Compound; Space group; Case; Method; Remark; Result
BiTeSe3; P21/m, monoclinic; at 2 GPa; DFT-LDA; -; electronic density of states near the Fermi level (within about 0.2 eV) 0.346 states/eV per atom
Nb2Co3Al3; P4mm, tetragonal; -; v2-sregTM; -; electronic density of states near the Fermi level (within about 0.2 eV) 0.708 states/eV per atom
Hf3C2; P-3m1, trigonal; -; r2SCAN meta-GGA; -; "electronic density of states near the Fermi level (within about 0.2 eV) 0.516 states/eV per atom; Hill-averaged shear modulus G_H 50.20 GPa; E_VRH 137.0 GPa; elastic stiffness constant C11 363.1 GPa; elastic stiffness constant C12 111.0 GPa; elastic stiffness constant C13 71.43 GPa"
LaYAl2; P4/mmm, tetragonal; -; HSE06 hybrid DFT; -; "electronic density of states near the Fermi level (within about 0.2 eV) 0.277 states/eV per atom; mean Fermi speed 6.546 10⁵ m/s"
Ti4NbCo5; P4/mmm, tetragonal; at 16 GPa; WC; doubtful; "electronic density of states near the Fermi level (within about 0.2 eV) 1.017 states/eV per atom; largest local spin magnetic moment μ_spin 0.517 μB"
Ta2Pb; I4/mmm; -; AM05; -; "electronic density of states near the Fermi level (within about 0.2 eV) 0.428 states/eV per atom; mean Fermi speed 5.309 10⁵ m/s"
Nb2V2CN3; Cmmm; -; DFT-LDA; -; electronic density of states near the Fermi level (within about 0.2 eV) 0.593 states/eV per atom
ZnCu2O3; Cmmm, orthorhombic; -; r2SCAN meta-GGA; -; electronic density of states near the Fermi level (within about 0.2 eV) 0.351 states/eV per atom
Ag4CuIn3; P3m1, trigonal; +1.6% biaxial strain in the (11-20) plane; HSE06 hybrid DFT; -; electronic density of states near the Fermi level (within about 0.2 eV) 0.233 states/eV per atom
Zr2CoNiSi2; C2/m, monoclinic; -1.5% uniaxial strain along [100]; optB86b-vdW; -; electronic density of states near the Fermi level (within about 0.2 eV) 0.585 states/eV per atom
TiCuPtAl; F-43m; -; HSE06 hybrid DFT; -; "electronic density of states near the Fermi level (within about 0.2 eV) 0.172 states/eV per atom; mean Fermi speed 2.688 10⁵ m/s"
ScRh4In3; Pmmm; -; r2SCAN meta-GGA; -; electronic density of states near the Fermi level (within about 0.2 eV) 0.280 states/eV per atom